r2SCAN gives the (102) surface of CsBC2O6 in I-42d a surface energy of 0.51 J/m2.